{"formula": "TaSi2C3", "sg": "P3m1, trigonal", "xc": "PET-OMAD-S (machine-learned potential)", "remark": "doubtful: it includes the strain energy of another functional's geometry", "energy of formation [eV per atom]": 0.47}
{"formula": "PbGe2", "sg": "P3m1, trigonal", "xc": "DFT (r2SCAN)", "energy of formation [eV per atom]": 0.21}
{"formula": "NiScF5", "sg": "Cmcm, orthorhombic", "xc": "PBE+U", "energy of formation [eV per atom]": -3.35}
{"formula": "ZrHf2O6", "sg": "Immm, orthorhombic", "xc": "DFT-PBEsol", "energy of formation [eV per atom]": -3.49}
{"formula": "CdGeBr6", "sg": "R3", "xc": "PET-OMAD-S+D3(BJ) (machine-learned potential)", "energy of formation [eV per atom]": -0.86}
{"formula": "TlZr3", "sg": "Pm-3n, cubic", "xc": "SevenNet-0 (machine-learned potential)", "energy of formation [eV per atom]": -0.07}
{"formula": "AlYO3", "sg": "C2/m, monoclinic", "xc": "DFT-PBEsol", "remark": "doubtful: it includes the strain energy of another functional's geometry", "energy of formation [eV per atom]": -3.23, "observed": "AlYO3 (perovskite, Pnma): formation enthalpy -1813.4 kJ/mol (298 K)"}
{"formula": "Si5C4Ge", "sg": "R3m, rhombohedral", "xc": "rev-vdW-DF2", "energy of formation [eV per atom]": -0.03}
{"formula": "Ni2MoP12", "sg": "C2/c, monoclinic", "xc": "DFT-PBE", "energy of formation [eV per atom]": -0.25}
{"formula": "SnTi2PbO6", "sg": "P4/mmm, tetragonal", "xc": "SCAN", "energy of formation [eV per atom]": -2.51}
{"formula": "Ga2Al3Sb2As3", "sg": "Cm", "xc": "DFT (r2SCAN)", "remark": "doubtful: it includes the strain energy of another functional's geometry", "energy of formation [eV per atom]": -0.42}
{"formula": "Zn3GeO4", "sg": "R3m, rhombohedral", "xc": "MACE-MPA-0 (machine-learned potential)", "remark": "doubtful: it includes the strain energy of another functional's geometry", "energy of formation [eV per atom]": -1.38}